InCu<sub>3</sub>Ag [P-1, no. 2], (001) facet, film 6.1 angstroms in thickness by PBEsol → E<sub>surf</sub> 1.09 J m⁻²
WCrCN [P3m1, no. 156], sulfur substituting for nitrogen (SN), 1/9 substitution by PBEsol → mean density of states in a window of roughly ±0.4 eV centred on E<sub>F</sub> 0.516 states/eV per atom
Ni<sub>2</sub>Mo [Cmcm, no. 63], (001) facet, film 8.3 angstroms in thickness by WC (remark: doubtful: it includes the strain energy of another functional's geometry) → E<sub>surf</sub> 2.56 J m⁻²
Hf<sub>3</sub>Ba<sub>2</sub>O<sub>8</sub> [C2/m, no. 12], (110) facet, film 11.4 angstroms in thickness by HSE06 → calculated band gap 4.81 eV
Sc<sub>2</sub>La<sub>2</sub>Sb<sub>2</sub>P [I4/mmm, no. 139], (100) facet, film 4.8 angstroms in thickness by HSE06 (remark: doubtful: it includes the strain energy of another functional's geometry) → E<sub>surf</sub> 0.79 J m⁻²
Ba3W2O9 [R-3c], Sc substituting for Ba, 1 in 6 by DD-RSH-CAM → calculated widest band gap in the vicinity of the Fermi level 4.401 eV, calculated ε(lowest unoccupied) − ε(highest occupied) 1.695 eV, total spin magnetic moment of the cell 1 Bohr magnetons, maximum local spin moment 0.221 Bohr magnetons
CuCo<sub>3</sub> [Pmmn, no. 59] by PBEsol → mean density of states in a window of roughly ±0.4 eV centred on E<sub>F</sub> 1.009 states/eV per atom, spin polarization ratio near the Fermi energy -66.76 %, G<sub>Hill</sub> 94.85 GPa, E<sub>Hill</sub> 249.0 GPa, max. Γ phonon freq. (computed cell) 296.8 cm⁻¹, maximum local spin moment 1.677 Bohr magnetons
Ga<sub>4</sub>PtRu<sub>2</sub> [I4/mmm, no. 139], neutral ruthenium-on-gallium antisite (RuGa), 28-atom supercell, referenced to the pure elements by MACE-MPA-0 (machine-learned potential) → E<sub>f</sub> 2.02 eV
AlTa<sub>3</sub> [Cmcm, no. 63], (010) facet, film 9.5 angstroms in thickness by PET-MAD-S 1.6 (machine-learned potential) → E<sub>surf</sub> 2.62 J m⁻²
Ga<sub>2</sub>BaGe<sub>2</sub> [Cmcm, no. 63], (100) facet, film 8.8 angstroms in thickness by r2SCAN → work function φ 3.28 eV
Nb<sub>2</sub>PtTe<sub>6</sub> [C2/m, no. 12] by r2SCAN+rVV10 → Nb–neighbour distance averaged over the 7 closest atoms 2.843 angstrom
Ga<sub>2</sub>CuSc [Cmcm, no. 63], (001) facet, film 9.5 angstroms in thickness by r2SCAN → mean density of states in a window of roughly ±0.2 eV centred on E<sub>F</sub> 0.452 states/eV per atom
Ga<sub>2</sub>AuSe<sub>4</sub> [P-42m, no. 111], neutral gallium monovacancy (VGa), 28-atom supercell, referenced to the pure elements by SG4 (remark: doubtful: it includes the strain energy of another functional's geometry) → E<sub>f</sub> 2.13 eV
Al<sub>2</sub>Ag<sub>6</sub>La [P4/mmm, no. 123], gallium substituting for aluminum (GaAl), 1/8 substitution by r2SCAN → substitution energy E<sub>sub</sub> -0.18 eV
Cu<sub>8</sub>AgPt<sub>3</sub> [Pmmm, no. 47], gold substituting for copper (AuCu) (site 4 of 5), 1/32 substitution by r2SCAN → substitution energy E<sub>sub</sub> 0.38 eV
Al<sub>3</sub>NiPt<sub>2</sub> [R3m, no. 160], neutral platinum monovacancy (VPt) (next to 5 Al and 3 Ni), 24-atom supercell, referenced to the pure elements by r2SCAN → E<sub>f</sub> 3.06 eV